DFT results

[RPBE//r2SCAN+rVV10] (2×1)-reconstructed Ge(100) surface with each dimer atom capped by a single H, etch step (*Ge)2(*GeH)GeH + NF2(g) → (*Ge)2(*GeH)Ge• + NHF2(g) (NF2• taking H), simulation cell of 1.28 nm² (remark: not checked against measurements): initial-state adsorption energy E_ad (negative for binding) = 0.14 eV, E_rxn (non-interacting products minus non-interacting reactants) = -0.23 eV, energy of reaction from infinitely separated reactants to surface-bound products prior to desorption = -0.12 eV, E_des of the gaseous product = -0.11 eV
[PBEsol + defect scattering theory] copper (Fm3̄m), complex of a carbon interstitial and a lattice vacancy: Δρ_0/c in the dilute limit = 8.31 μΩ cm per at.%
[LAK on r2SCAN geometries] rutile GeO2 (P42/mnm) with F on 1.04% of the O sites (7.5×10²⁰ cm⁻³), periodic array of neutral dopants, at the undoped r2SCAN lattice, no spin-orbit coupling (remark: not checked against measurements): penetration of the Fermi level into the conduction band = 0.864 eV
[r2SCAN+rVV10//rev-vdW-DF2] SiH₄* → SiH₃* + H* on Mo(321) precovered with 6.3 I/nm², in-plane cell area 1.11 nm² (remark: the same calculation in rev-vdW-DF2 missed its lab check on clean surfaces' barriers; the clean surface's value is doubtful): transition-state energy relative to that on the clean surface, both referenced to the gas phase = 1.30 eV
[LAK with a full core hole on r2SCAN geometries] amorphous In-Ga oxide (In:Ga = 1:1), O atom (of a hydroxyl; neighbours In at 2.11 Å (which has 5 O), In at 2.12 Å (6 O); H at 0.973 Å; 0.97 Å from the defect) at interstitial H (charge +1; as a hydroxyl; nearest metals In at 2.7 Å, In at 2.7 Å, In at 2.8 Å, Ga at 3.0 Å and Ga at 3.4 Å) (remark: such values missed their lab check; a learned potential made the glass): chemical shift of the O K absorption edge onset vs. the same atom with the defect absent = 2.49 eV, O K-edge XAS centroid shift vs. the same atom in the defect-free structure = 0.96 eV
[RPBE ΔSCF on r2SCAN+rVV10 geometries] pristine NiSi(010) in the Pnma setting with b as the smallest lattice parameter, N atom (bonded to 2 C and Zr) of intact adsorbed ZrCp(NMe2)3, 0.44 nm⁻² coverage (remark: its lab check passed, but had no case like this; the thin slab distorts; the surface is metastable, as it has a lower form; partly dissociated, with a bond stretched by over 18%): N 1s binding energy (referenced to the Fermi level, calibrated to one measured line) = 398.04 eV
[DFT-HSE06] α-quartz silica, complex of a substitutional phosphorus impurity at the silicon site and a substitutional tin impurity at the silicon site, lowest-energy configuration for each charge state (remark: the supercell may bias an open shell's anisotropy; not checked against measurements): strain derivative of the formation energy in charge state 0 under tensile biaxial strain in the (001) plane = -30 meV/%, rate of change of the formation energy with uniaxial-stress tensile strain along [100], q = 0, lowest value over orientations = -37 meV/%, highest slope of formation energy vs. tensile strain among defect orientations, uniaxial stress along [100], charge 0 = 18 meV/%
[r2SCAN ΔSCF on r2SCAN+rVV10 geometries] bare Si(111), with adatoms and rest atoms (2×2), S atom (bonded to H and C, and to Si of the surface) of intact adsorbed EtSH, coverage 0.65 per nm² (remark: its lab check passed, but had no case like this; the real surface's full reconstruction is left out; at best metastable, as a reacted form is lower; less sure, as electrons probably drifted into a level that the hole pulls down): S 2p3/2 BE (vs. E_vac of the adsorbate-free surface, one-point calibration to experiment) = 169.45 eV